First-principles data

At the r2SCAN on HSE06 geometries level, Nb on Zr's site next to interstitial F in monoclinic ZrO2 in P21/c (charge -1, spin 1/2, about C1 symmetry, nucleus: Nb with 7 O at 1.97 to 2.39 Å, part of the defect and with the most spin) (remark: transition-metal guests' couplings missed their lab check; the orbital term is left out, and may be large; in a test radical the isotropic part was over 25% off the all-electron value) shows an anisotropic hyperfine constant b of ⁹³Nb (A∥ = a + 2b) of -85.2 MHz. According to DFT-HSE06, Nb incorporated on the Hf sublattice paired with Zr incorporated on the Hf sublattice in monoclinic hafnium oxide (charge -1, spin 1, about C1 symmetry, nucleus: Nb with 7 O at 2.11 to 2.28 Å, part of the defect and with the most spin) (remark: transition-metal guests' couplings missed their lab check; the orbital term is left out, and may be large) has an anisotropic hyperfine constant b of ⁹³Nb (A∥ = a + 2b) of 26.0 MHz.